DFT results

PET-OMat-S+D3(BJ) (machine-learned potential) run on MgHgTe2 in P-4m2, +0.5% biaxial strain in the (001) plane finished: softest optical mode frequency at q = 0 (negative if unstable) = 25.12 1/cm
PET-OMat-S (machine-learned potential) run on CrB-type YGe, uniaxial [100] strain of -3.6%, laterally clamped finished: softest optical mode frequency at q = 0 (negative if unstable) = 102.4 1/cm